HSE06 predicts that Ta7Rh6 (space group R-3m) has a theoretical band-gap energy of 0.00 eV. PBEsol gives the (111) surface of SrTl3 (space group Pm-3m) (11.3 Å film) a theoretical band-gap energy of 0.00 eV. HSE06 predicts that Ca$_{2}$Ag$_{8}$BiSb (space group P$\bar{4}$m2) has a theoretical band-gap energy of 0.00 eV. HSE12s predicts that the (001) facet of Ag$_{2}$CuIn$_{4}$ (space group C2/m) (16.2 Å thick film) has a theoretical band-gap energy of 0.00 eV. HSE06 gives the (11$\bar{2}$0) facet of Zr$_{4}$ZnGaC$_{2}$ (space group P$\bar{6}$m2) (6.6 Å thick film) a theoretical band-gap energy of 0.00 eV. HSEsol+SOC predicts that a (10-10) film of Rh$_{2}$In$_{2}$Sn (about 8 Å thick, orientation given in the ordered crystal's axes, with lead in place of the outermost indium) has a theoretical band-gap energy of 0.00 eV. HSE06 gives Rb$_{2}$Na$_{2}$Cd$_{2}$TeSe$_{3}$ (space group Pm) a theoretical band-gap energy of 2.29 eV. r2SCAN predicts that the (010) facet of Ba$_{5}$Bi$_{2}$O$_{2}$ (space group C2/m) (8.3 Å thick film) has a theoretical band-gap energy of 0.15 eV.